Simulation summary

Within r2SCAN+U, monoclinic LaGdCuTiO<sub>6</sub> [Pc] is found to have a density of 6.92 g/cm³ and an energy above competing phases of 28 meV/atom.
Ca3Cd(O2)4 [R-3] was studied in r²SCAN, where its density equals 3.83 g/cm³, its energy above competing phases equals 93 meV/atom and its cohesive energy equals 4.25 eV/atom.
monoclinic WO3 [P21/c] was studied in r²SCAN, where its density equals 7.18 g/cm³, its energy above competing phases equals -48 meV/atom and its cohesive energy equals 6.44 eV/atom. Experimentally, WO3 (P21/c) has a density of 7.2 g/cm³ (monoclinic) and a cohesive energy of 2439.8 kJ/mol, or 6.3217 eV per atom (atomisation enthalpy at 298 K).
Within r²SCAN, trigonal Hf<sub>2</sub>NbHgB<sub>4</sub> [P3m1] is found to have a density of 11.60 g/cm³, a cohesive energy of 6.31 eV/atom and a states at Fermi level of 0.435 per eV per atom.
rhombohedral ScInS<sub>2</sub> [R-3m] was studied in r2SCAN+rVV10, where its density equals 4.17 g/cm³, its energy above competing phases equals 47 meV/atom and its cohesive energy equals 4.77 eV/atom.
hexagonal KSnS<sub>2</sub> [P6<sub>3</sub>/mmc] was studied in rev-vdW-DF2, where its density equals 3.63 g/cm³, its energy above competing phases equals 83 meV/atom and its states at Fermi level equals 0.71 per eV per atom.
Within r²SCAN, HfTi2B2C2 [R-3m] is found to have a density of 7.48 g/cm³, an energy above competing phases of 58 meV/atom, a cohesive energy of 7.20 eV/atom and a states at Fermi level of 0.14 per eV per atom.
Within r2SCAN+rVV10, monoclinic Zr<sub>2</sub>TiS<sub>3</sub>Cl<sub>3</sub> [P2/c] is found to have a density of 3.67 g/cm³, an energy above competing phases of 17 meV/atom and a cohesive energy of 5.28 eV/atom.
Within r2SCAN+rVV10, triclinic Ca<sub>7</sub>Ge<sub>4</sub>Cl<sub>28</sub> [P-1] is found to have a density of 2.25 g/cm³, an energy above competing phases of 27 meV/atom and a cohesive energy of 3.76 eV/atom.
monoclinic InSb<sub>2</sub>Se<sub>4</sub>I [C2/m] was studied in r²SCAN, where its density equals 5.69 g/cm³, its energy above competing phases equals 27 meV/atom and its cohesive energy equals 2.77 eV/atom.
Within r2SCAN+rVV10, monoclinic Tl<sub>2</sub>Ag<sub>2</sub>TeS [P2<sub>1</sub>/m] is found to have a density of 8.75 g/cm³, an energy above competing phases of 11 meV/atom and a cohesive energy of 3.02 eV/atom.
cubic LiMgCuSn [F-43m] was studied in r²SCAN, where its density equals 5.13 g/cm³, its energy above competing phases equals 140 meV/atom, its cohesive energy equals 2.75 eV/atom and its states at Fermi level equals 0.13 per eV per atom.
Within r²SCAN, orthorhombic HfSnO<sub>4</sub> [P2<sub>1</sub>2<sub>1</sub>2] is found to have a density of 8.29 g/cm³, an energy above competing phases of 37 meV/atom and a cohesive energy of 6.30 eV/atom.
Within r2SCAN+rVV10, tetragonal Zn<sub>2</sub>SiSe<sub>4</sub> [P-42m] is found to have a density of 4.89 g/cm³ and a cohesive energy of 3.38 eV/atom.
TbAl2C2 [P-3m1] was studied in r²SCAN, where its density equals 6.12 g/cm³, its energy above competing phases equals 20 meV/atom and its states at Fermi level equals 0.19 per eV per atom.
Within GGA-PBEsol, triclinic CsInSi<sub>7</sub>Te<sub>12</sub> [P1] is found to have a density of 3.39 g/cm³ and an energy above competing phases of 45 meV/atom.
NaCuMo2N4 [R-3m] was studied in r2SCAN+rVV10, where its density equals 6.33 g/cm³, its energy above competing phases equals 80 meV/atom, its cohesive energy equals 4.95 eV/atom and its states at Fermi level equals 0.54 per eV per atom.
rhombohedral Na<sub>3</sub>TlF<sub>6</sub> [R3] was studied in r2SCAN+rVV10, where its density equals 4.62 g/cm³, its energy above competing phases equals 14 meV/atom and its cohesive energy equals 3.74 eV/atom.
Within r2SCAN+rVV10, Nb2I5Br [Pmmn] is found to have a density of 5.32 g/cm³, an energy above competing phases of 35 meV/atom and a cohesive energy of 3.46 eV/atom.
Within r2SCAN+U, RbCrVO3F3 [Pnma] is found to have a density of 3.93 g/cm³ and an energy above competing phases of 8 meV/atom.
trigonal Co<sub>4</sub>Cr<sub>2</sub>O<sub>9</sub> [P-3c1] was studied in r²SCAN, where its density equals 6.06 g/cm³, its energy above competing phases equals 29 meV/atom and its cohesive energy equals 5.10 eV/atom.
Within r²SCAN, orthorhombic Os<sub>2</sub>Si [Pnma] is found to have a density of 16.96 g/cm³, a cohesive energy of 7.06 eV/atom and a states at Fermi level of 0.577 per eV per atom.
Within GGA-PBEsol, trigonal PrZn<sub>2</sub>N<sub>2</sub> [P-3m1] is found to have a density of 7.58 g/cm³, an energy above competing phases of 167 meV/atom and a states at Fermi level of 0.28 per eV per atom.
Within r²SCAN, tetragonal CaLa<sub>2</sub>O<sub>4</sub> [I-42d] is found to have a density of 6.13 g/cm³ and a cohesive energy of 6.50 eV/atom.